{"formula": "hexagonal gallium(II) selenide (GaSe)", "sg": "No. 194", "case": "(112̄0) face, thickness t = 7.7 Å", "xc": "GGA-PBE", "γ_surf [J/m2]": 0.05}
{"formula": "rutile hafnium dioxide", "sg": "No. 136", "case": "(110) face, thickness t = 13.8 Å", "xc": "revPBE", "remark": "doubtful: it includes the strain energy of another functional's geometry", "γ_surf [J/m2]": 0.78}
{"formula": "HgZnSSe", "sg": "P3m1", "case": "(11-20) surface, 8.1 Å film", "xc": "LAK", "remark": "doubtful: it includes the strain energy of another functional's geometry", "γ_surf [J/m2]": 0.28}
{"formula": "NiAs-type manganese antimonide", "sg": "No. 194", "case": "(101̄0) face, thickness t = 10.6 Å", "xc": "GGA-PBE", "γ_surf [J/m2]": 0.81}
{"formula": "orthorhombic TiGeO₄", "sg": "No. 31", "case": "(100) face, thickness t = 5.8 Å", "xc": "MACE-MPA-0 (machine-learned potential)", "γ_surf [J/m2]": 0.83}
{"formula": "tetragonal RuIrSi₂", "sg": "No. 123", "case": "(110) face, thickness t = 6.3 Å", "xc": "GGA-PBEsol", "γ_surf [J/m2]": 1.12}
{"formula": "trigonal nickel disilicide (NiSi₂)", "sg": "No. 164", "case": "(0001) face, thickness t = 21.2 Å", "xc": "GGA-PBE", "remark": "doubtful: it includes the strain energy of another functional's geometry", "γ_surf [J/m2]": 1.44}
{"formula": "fluorite-type cobalt disilicide", "sg": "No. 225", "case": "(111) face, thickness t = 12.3 Å", "xc": "r²SCAN", "γ_surf [J/m2]": 1.69}
{"formula": "rhombohedral Hf₂CoCuGe₂", "sg": "No. 160", "case": "(112̄0) face, thickness t = 8.2 Å", "xc": "r²SCAN", "remark": "doubtful: it includes the strain energy of another functional's geometry", "γ_surf [J/m2]": 2.24}
{"formula": "monoclinic Ti₂CuAl₃", "sg": "No. 8", "case": "(010) face, thickness t = 5.8 Å", "xc": "SevenNet-0 (machine-learned potential)", "γ_surf [J/m2]": 1.56}
{"formula": "antifluorite Mg2Ge", "sg": "Fm-3m", "case": "(311) surface, 17.3 Å film", "xc": "r²SCAN", "γ_surf [J/m2]": 1.30}
{"formula": "monoclinic ordered TaAs₁.₅P₀.₅", "sg": "No. 8", "case": "(010) face, thickness t = 6.7 Å", "xc": "revPBE", "remark": "doubtful: it includes the strain energy of another functional's geometry", "γ_surf [J/m2]": 1.59}
{"formula": "wurtzite zinc(II) selenide", "case": "(101̄0) face, thickness t = 13.8 Å", "xc": "SevenNet-0 (machine-learned potential)", "γ_surf [J/m2]": 0.31, "measured": "ZnSe (F-43m): surface energy 0.6 J/m² ((110) face, fracture energy, fracture experiments)"}
{"formula": "rhombohedral ordered CdS₀.₅Se₀.₅", "sg": "No. 160", "case": "(112̄0) face, thickness t = 6.4 Å", "xc": "PET-MAD-S 1.6 (machine-learned potential)", "γ_surf [J/m2]": 0.44}
{"formula": "monoclinic Ni₂Ag₃", "sg": "No. 12", "case": "(100) face, thickness t = 7.6 Å", "xc": "PET-OMat-S (machine-learned potential)", "γ_surf [J/m2]": 1.16}
{"formula": "TiWN", "sg": "P3m1", "case": "(11-20) surface, 6.0 Å film", "xc": "PET-MAD-S 1.6 (machine-learned potential)", "γ_surf [J/m2]": 2.92}